{"formula": "trigonal Ni2In3", "sg": "P-3m1", "xc": "DFT (r2SCAN)", "phonon-limited resistivity at 300 K [μΩ cm]": 7.1}
{"formula": "L12 PtAu3", "xc": "DFT-PBEsol", "phonon-limited resistivity at 300 K [μΩ cm]": 4.0}